Calculated properties

According to PET-OMat-S (machine-learned potential), SnCdCu4S6 in P2/m has a bulk modulus B of 74 GPa.

According to PET-MAD-S 1.6 (machine-learned potential), Sr2PdLiAs2 in P-6m2 has a bulk modulus B of 55 GPa.

According to HSE06, Zr3ReAl3Si2 in P-62m has a bulk modulus B of 130 GPa.

According to r2SCAN, IrBi2 in C2/m has a bulk modulus B of 43 GPa.